Calculated properties

| compound | space group | method | remark | E_f [eV per atom] |
|---|---|---|---|---|
| V5Ru3 | Cmmm | MS-PBEl | doubtful: it includes the strain energy of another functional's geometry | -0.38 |